At the CCSD(T)//ωB97X-D3(BJ) level, the gas-phase dissociative electron attachment e⁻ + Te(NH2)(NHtBu) → Te(NHtBu)⁻ + NH2 (remark: not checked against measurements) shows a thermodynamic energy threshold E_thr at 0 K of 0.63 eV. At the RPBE on r2SCAN geometries level, the recoil ejection of Mo from the surface of initially clean Mo(110) with 4.8 N atoms added per nm² (Mo pushed directly away from the surface along its normal, 10 Mo-Mo and 2 Mo-N bonds holding it, 0.94 Å beneath the uppermost atom, 0.84 nm² cell at 0 K) (remark: the same calculation in r2SCAN missed its lab check on differences between elements' cohesive energies) shows an E_removal (neutral Mo to infinite separation, unrelaxed) of 8.09 eV. At the BEEF-vdW on rev-vdW-DF2 geometries level, an ordered monolayer of the sulfonic acid C12H26O3S (R-SO3H → RSO3* + ½ H2, R = dodecyl) on pristine (110) facet of Ta (packing density 3.72 molecules/nm², 2 per supercell) (remark: this kind of calculation missed its lab check; such changes were mostly too negative) shows a work function shift relative to the uncoated surface of -2.66 eV. According to binary-encounter-Bethe (BEB) theory on Hartree-Fock orbitals with an ωB97M-V threshold, gaseous BH2(tBu) (name: (tert-butyl)borane) (remark: this method missed its lab check) has a maximum total EI cross section of 13.3 Å². According to DFT (r2SCAN), a vacant N site with F introduced at the defect near the boundary between Si2N2O and (001)-oriented Si (Si side of interface 1, d = 0.2 Å) (remark: one site in one model; shallow levels aren't counted) has a defect charge stable across the Si bandgap of 0.00 e. At the RPBE//rev-vdW-DF2 level, the surface reaction HCHO_ads → CH2_ads + O_ads on Rh(111) with 3.0 × 10¹⁴ cm⁻² of preadsorbed PF3 (A = 1.01 nm²) (remark: any barrier to entering the layer is left out) shows an E_TS relative to the gas-phase reactant of 0.85 eV. According to harmonic transition-state theory on RPBE//rev-vdW-DF2, the reaction ZrHI3* → ZrI3* + H* on Al-terminated D023-ZrAl3(110) has a log10 of the forward rate constant in s⁻¹ at 200 °C of 8.4, a log10 of the forward rate constant in s⁻¹ at 300 °C of 9.3, a log10 of the forward rate constant in s⁻¹ at 400 °C of 9.9 and a base-10 logarithm of the per-site reverse rate constant in s⁻¹ at 300 °C and unit coverages of 11.8. According to r2SCAN on HSE06 geometries, a Sc substitutional on Zr neighboring a Ta substitutional on Zr in monoclinic zirconium dioxide (P21/c) (charge -1, spin 1/2, about C1 symmetry, nucleus: Ta with 7 O at 2.02 to 2.24 Å, part of the defect and with the most spin) (remark: transition-metal guests' couplings missed their lab check; the orbital term is left out, and may be large; the isotropic part lacks core polarization; in a test radical the isotropic part was over 25% off the all-electron value) has a ¹⁸¹Ta anisotropic hyperfine parameter b (A∥ = a + 2b) of 53.4 MHz. According to DFT (r2SCAN), an O atom (bonded to 2 In and 2 Ga; 3.05 Å from the defect) at interstitial H (charge -1; as a hydroxyl; nearest metals Ga at 2.4 Å, Ga at 2.7 Å, In at 2.7 Å, Ga at 2.8 Å and In at 3.2 Å) in amorphous indium-gallium oxide (1:5 In:Ga) (remark: such values missed their lab check; a learned potential made the glass; it may ionize in a larger cell; metals trap two of the electrons, and in HSE06 such forms are almost never as stable as charge +1) has a ¹⁷O QCC (C_Q) of 2.91 MHz and a quadrupolar asymmetry parameter η_Q of 0.53. According to DFT (r2SCAN), Zr migration by the interstitial mechanism in rutile SnO2 (P42/mnm) (path: the lowest for long-range travel along one line, charge +4) (remark: not checked against measurements) has a lowest eigenvalue of the saddle-point elastic dipole tensor relative to the orientation-averaged ground state (positive for lattice expansion) of -7.8 eV, a ΔP_2 (ΔP_1 ≤ ΔP_2 ≤ ΔP_3), principal values of the saddle-point elastic dipole minus the orientation-averaged ground-state dipole, positive = expansive of 4.1 eV and a largest principal value of the saddle-point elastic dipole tensor relative to the orientationally averaged ground-state dipole tensor (positive for lattice expansion) of 4.1 eV. At the optB88-vdW//rev-vdW-DF2 level, the reaction Cu(hfac)2(g) + 7/3 Al(C2H5)3(g) → CuAl2(s) + 1/3 Al(C2H5)2(hfac)(g) + CF2CCHCCF(g) + 19/3 C2H4(g) + 10/3 CO(g) + 7 HF(g) (hfac: hexafluoroacetylacetonate) (remark: this method missed its lab check, putting depositions too far uphill) shows an electronic energy of reaction of 9.08 eV, a Δ_rG at 200 °C, p_i = 1 bar for every gas of -2.44 eV, a Δ_rG at 300 °C, p_i = 1 bar for every gas of -4.64 eV and a Δ_rG at 400 °C, p_i = 1 bar for every gas of -6.82 eV. At the hybrid DFT (HSE06) level, a Ca substitutional on Al neighboring an Y substitutional on Al in sapphire (aluminum oxide) (ground-state structure at each charge state q) (remark: not checked against measurements) shows a change in charged-state formation energy at E_F = VBM, q = -1, hydrostatic ΔV/V = -1.5% of 606 meV, a change in charged-state formation energy at E_F = VBM, q = -1, hydrostatic ΔV/V = +1.5% of -596 meV, a change in defect formation energy at -2% biaxial strain in the (001) plane for charge state -1, with the Fermi level at the VBM of 1603 meV, a change in defect formation energy at +2% biaxial strain in the (001) plane for charge state -1, with the Fermi level at the VBM of -1747 meV, a change in defect formation energy at -1% strain under uniaxial stress along [100] for charge state -1, most favorable orientation, Fermi level at the VBM of 254 meV and a change in defect formation energy at +1% strain under uniaxial stress along [100] for charge state -1, most favorable orientation, Fermi level at the VBM of -331 meV.